DFT results

Task: estimate the PBEsol result for chlorine at the sulfur position (next to 1 Nb and 2 Ta) in orthorhombic Nb2S8TaW (Pmm2) (1-in-16 replacement) (remark: doubtful: it includes the strain energy of another functional's geometry).
Answer: substitution energy -0.78 eV

Q: What does HSE06 give for molybdenum at the antimony position in monoclinic SbSeZr (C2/m) (1-in-10 replacement)?
A: The substitution energy is 3.31 eV.

Q: What does HSE06 give for chromium at the vanadium position in cubic CoV3 (Pm-3n) (1-in-24 replacement)?
A: The substitution energy is 1.68 eV.

Q: What does HSE06 give for silicon at the phosphorus position (site 1 of 2) in rhombohedral ordered YP0.8Sb0.2 (R-3m) (1-in-12 replacement)?
A: The substitution energy is 2.76 eV.

Q: What does HSE06 give for phosphorus at the germanium position in α-cristobalite GeO2 (P41212) (1-in-8 replacement)?
A: The substitution energy is 0.36 eV.

Task: estimate the r²SCAN+rVV10 result for nickel at the gold position (site 2 of 3) in orthorhombic Au4Ga3Y2Zn (C222) (1-in-12 replacement).
Answer: substitution energy 0.18 eV

Task: estimate the mBEEF result for iridium at the rhodium position in cubic Ga2LiRh (Fm-3m) (1-in-8 replacement) (remark: doubtful: it includes the strain energy of another functional's geometry).
Answer: substitution energy 0.30 eV

Task: estimate the HSE06 result for boron at the zinc position in orthorhombic perovskite GeO3Zn (1-in-8 replacement) (remark: doubtful: it includes the strain energy of another functional's geometry).
Answer: substitution energy 1.32 eV